Calculated properties

At the r²SCAN level, a v_{Ga}^0 center in hexagonal Zr5Ga3 (space group P6_3/mcm, hexagonal) (Ga-rich) shows an energy of formation of 3.25 eV.
According to r²SCAN, cubic Bi12NiO20 (space group I23, cubic) has a theoretical energy gap including spin-orbit interaction of 0.00 eV.